Q: What does r²SCAN+rVV10 give for the band of the bend of NH bonded to three Al (4 modes per cell) at the reacting site before the step N-H* + HfCl4 → N-HfCl3* + HCl on (10-10) surface of AlN with one NH2 group bonded to each outermost aluminum and one hydrogen atom to each outermost nitrogen (0.9 nm² cell)?
A: The harmonic wavenumber of the band's lowest mode is 942 cm-1 and the harmonic wavenumber of the band's highest mode is 1007 cm-1.

Q: What does HSE06-D3(BJ)//r²SCAN+rVV10 give for the reaction Sn* + F* + CH3COOH(g) → Sn(CH3COO)* + HF(g) at a top Sn atom (originally bonded to 6 F) on (001) surface of SnF4 (1.65 nm² cell) (remark: not checked against measurements)?
A: The reaction energy of the ligand's uptake is -0.13 eV.

Q: What does HSE06 give for the magnesium–niobium complex (MgHf–NbHf) in baddeleyite-type HfO2 (charge -2, spin 1/2, about C1 symmetry, nucleus: Hf with 7 O at 2.05 to 2.25 Å, 3.39 Å from the atom with the most spin) (remark: hardly checked against measurements for such a metal; the isotropic part lacks core polarization)?
A: The principal ¹⁷⁷Hf hyperfine value (smallest in size) is 4.36 MHz, the principal ¹⁷⁷Hf hyperfine value (middle in size) is 5.11 MHz and the principal ¹⁷⁷Hf hyperfine value (largest in size) is 6.32 MHz.

Q: What does HSE06-D3//r²SCAN+rVV10 give for O2 on GaN(10-10) where each outermost Ga holds one OH and each outermost N holds one H (coverage 1.01 per nm², intact) (remark: not checked against measurements)?
A: The adsorption energy (negative if bound) is -0.12 eV.

Q: What does PBEsol ΔSCF on r²SCAN+rVV10 geometries give for a C atom (in C5HCuF6O2; bonded to H and 2 C) of the adsorbed product of the step O-H* + Cu(hfac)2 → O-Cu(hfac)* + Hhfac on α-cristobalite SiO2(101) with 4.9 single silanols per nm² (coverage 0.61 per nm²) (remark: not checked against measurements; the product may have lower forms)?
A: The core-level C 1s binding-energy shift (relative to C bonded to 4 H in gaseous CH4) is 0.22 eV.

Q: What does DD-PBE0 on HSE06 geometries give for the tin–hydrogen complex (Sn_{Ge}–H_{i}) in diamond-cubic Ge (at the measured lattice, charge 0, spin 1/2, about C3v symmetry) (remark: this charge is never the stable one; sensitive to the k-mesh)?
A: The net spin on all the Ge atoms is 0.63 electrons, the net spin on all the H atoms is 0.14 electrons and the net spin on all the Sn atoms is 0.24 electrons.

Task: estimate the r²SCAN-D4/SMD//B3LYP-D4 with 12 explicit outer waters result for the reaction [Pb(C2H3N3)(H2O)5]²⁺ + C2H3N3 ⇌ [Pb(C2H3N3)2(H2O)3]²⁺ + 2 H2O in aqueous solution (ligand, in any protonation state: 1,2,4-triazole) (remark: the same calculation in ωB97M-V/SMD missed its lab check; the method's mean absolute error on like measurements is 2.9 log units).
Answer: log10 of the binding constant at 25 °C -0.3

Q: What does rev-vdW-DF2 give for an extra Ni atom on the surface of free-standing puckered monolayer GeSe (remark: the same atoms are lower as another defect; its spin or shape changed in this method; such values missed their lab check)?
A: The transition level above valence band (0/-1) is 1.20 eV, the transition level below conduction band (0/-1) is -0.01 eV and the transition level relative to the vacuum level (0/-1) is -3.51 eV.

Task: estimate the transition-state theory on r²SCAN+rVV10 result for the reaction SiHCl3 → SiHCl2* + Cl* (dissociative adsorption) on TiN(100) clean surface (1.16 nm² cell) (remark: this method missed its lab check on barriers).
Answer: log10 of the rate constant of crossing the barrier in s⁻¹ (from the adsorbed state, 100 °C) 7.9, log10 of the rate constant of crossing the barrier in s⁻¹ (from the adsorbed state, 200 °C) 9.1, log10 of the rate constant of crossing the barrier in s⁻¹ (from the adsorbed state, 300 °C) 9.8 and log10 of the rate constant of crossing the barrier in s⁻¹ (from the adsorbed state, 400 °C) 10.3

Task: estimate the RPBE//r²SCAN+rVV10 result for the etch step (*N)2(*NH)SiH + HF(g) → (*N)2(*NH)SiF + H2(g) (HF replacing H) on β-Si3N4(0001) with surface group densities of 6.0 nm⁻² for NH2 and 6.0 nm⁻² for NH (1.50 nm² cell) (remark: r2SCAN+rVV10 missed its lab check on barriers).
Answer: activation barrier (from the adsorbed state) 1.75 eV

Q: What does r²SCAN+rVV10 give for the reaction O-H* + O-Ta(NtBu)(NEt2)2* → (O)2Ta(NtBu)(NEt2)* + HNEt2 (later ligand exchange; following O-H* + Ta(NtBu)(NEt2)3 → O-Ta(NtBu)(NEt2)2* + HNEt2; the grafted Ta is bonded to one O and two OH of the surface) on α-Al2O3(0001) hydroxylated to 15.3 bridging OH/nm² (1.37 nm² cell) (remark: charges from the smooth valence density)?
A: The Bader charge of the reacting O atom at the transition state is -1.52 e, the Bader charge of the reacting H atom at the transition state is 0.56 e, the Bader charge of the reacting Ta atom at the transition state is 2.60 e and the Bader charge of the reacting N atom at the transition state is -1.25 e.

Q: What does LAK on r²SCAN geometries give for a hydroxyl's H at interstitial H (charge +1) in a-In–Ga–Zn–O with cation ratio In:Ga:Zn = 5:1:3 (remark: such values missed their lab check, which had only other elements; a learned potential made the glass; some sites aren't minima in HSE06; some sites include a lasting rearrangement of the glass)?
A: The size of the quadrupole coupling C_Q of ²H (mean over 25 sites) is 0.218 MHz, the size of the quadrupole coupling C_Q of ²H (lowest of 25 sites) is 0.106 MHz, the size of the quadrupole coupling C_Q of ²H (highest of 25 sites) is 0.302 MHz, the scatter (1σ) of the size of the quadrupole coupling C_Q of ²H (over 25 sites) is 0.049 MHz, the size of the quadrupole coupling C_Q of ²H (mean over the 8 sites where its O is bonded to 2 In and 1 Zn) is 0.240 MHz and the size of the quadrupole coupling C_Q of ²H (mean over the 7 sites where its O is bonded to 3 In) is 0.202 MHz.

Q: What does PBEsol give for the band of the antisymmetric Co-C stretch of CH bonded to two C and Co (2 modes per cell) at the reacting site after the step CoCp(CO)2 → Co(C5H5)(CO)* + CO* on bare Rh(111) (1.0 nm² cell) (remark: the product may have lower forms)?
A: The mean length of the stretching bonds is 2.056 Å.

Task: estimate the HSE06 result for tantalum incorporated on the zinc sublattice (TaZn) in zinc-blende ZnS (F-43m).
Answer: zero phonon line (electron capture at charge +2) 2.16 eV, relaxation energy (electron capture at charge +2) 0.35 eV, mean phonon energy (electron capture at charge +2) 35 meV, lower bound on the Huang Rhys factor (electron capture at charge +2) 9.9, classical barrier to nonradiative capture (electron capture at charge +2) 2.37 eV and emission peak if radiative (electron capture at charge +2) 1.81 eV

Q: What does HSE06 give for niobium incorporated on the silicon sublattice (NbSi) in 4H-SiC (in its lowest form at each charge) (remark: not checked against measurements)?
A: The relaxation volume (charge +1, Fermi level at the valence band top) is 6.9 Å³, the relaxation volume (charge +1, Fermi level at the conduction band bottom) is 7.3 Å³, the slope of the formation energy with tensile biaxial strain in the (001) plane (charge +1, Fermi level at the valence band top) is -261 meV/% and the slope of the formation energy with tensile strain under uniaxial stress along [100] (charge +1, Fermi level at the valence band top) is -103 meV/%.

Task: estimate the r²SCAN ΔSCF on r²SCAN+rVV10 geometries result for an F atom (bonded to 3 La of the surface; F-surface La 2.38 to 2.55 Å) of reacted NF3 (split into NO (with O from the slab, on La and O) and 3 × F (on La)) on clean h-La2O3(0001) surface (coverage 0.83 per nm²) (remark: not checked against measurements; other products may be lower; a little less sure, as it converged slowly).
Answer: core-level F 1s binding-energy shift (relative to F bonded to N in gaseous NF3) -5.66 eV and final-state (screening) part of the F 1s shift (relative to F bonded to N in gaseous NF3) -1.97 eV